First-principles data

| crystal | method | remark | sheet density of Bader electrons gained by the electrode [per nm²] |
|---|---|---|---|
| stack of amorphous HfO₂ between TiN(111) electrodes with 5.2 extra O atoms/nm² | r2SCAN | one small model of the interface | -10.24 |
| stack of amorphous Ta₂O₅ between TiN(001) electrodes with 5.2 extra O atoms/nm² | PBEsol | one small model of the interface | -5.13 |
| a stack of amorphous HfO2 between W(110) electrodes | HSE06 | one small model of the interface | -1.78 |
| amorphous HfO₂ between (111)-oriented platinum electrodes | PBEsol | one small model of the interface | 0.73 |
| a stack of amorphous Al2O3 between Ru(0001) electrodes | LAK | one small model of the interface | 0.04 |
| amorphous Al₂O₃ film with TiN(001) top and bottom electrodes | r2SCAN | one small model of the interface | 0.47 |